Simulation summary

Q: What does HSEsol give for a (100) slab of RuAl3 (P42/mnm) (9.7 Å film) (remark: doubtful: it includes the strain energy of another functional's geometry)?
A: The surface energy per unit area is 2.5 J m⁻².

Task: estimate the HSE06 result for neutral Nb(Cr) in CrNbCN (R3m) (28-atom cell, from the pure elements) (remark: doubtful: it includes the strain energy of another functional's geometry).
Answer: defect formation energy -0.4 eV